First-principles data

monoclinic SnGe₃SSe₃ (space group No. 6), neutral V_Sn, relative to the pure elements, supercell of 32 atoms by DFT-r2SCAN (remark: doubtful: it includes the strain energy of another functional's geometry) -> defect formation enthalpy ΔH_f 1.70 eV
hexagonal CO₂ (space group No. 180) by DFT-r2SCAN -> enthalpy of formation -0.67 eV per atom